Task: estimate the r2SCAN result for the (010) surface of NbW4Mo [Amm2] (9.5 Å film).
Answer: surface formation energy 3.94 J/m2

Q: What does MACE-MPA-0 (machine-learned potential) give for the CoNi2Zn (11-20) surface [R-3m] (d_slab = 3.8 Å)?
A: The surface formation energy is 1.96 J/m2.